DFT results

## bare Al(111) slab, surface Al atom (bonded to 8 Al, and to F of the adsorbate; 0.3 Å above the adsorbate-free surface's top heavy atom; one of 2 alike) beside reacted MoF6 (split into F4Mo (on Al) and 2 × F (on Al)), coverage 0.91 per nm²
r²SCAN+rVV10 results
remark: other products may be lower
minimum bond distance r<sub>min</sub>(Al–Al): 2.80 angstrom
largest bond length d(Al–Al): 3.00 angstrom
Al–F bond length to the adsorbate: 1.68 angstrom